Calculated properties

Formula & Symmetry & Method & ΔE vs. competing phases [meV per atom] \\
\hline
SnCrIn$_{34}$Mg$_{4}$N$_{40}$ & Pm & r²SCAN & 28 \\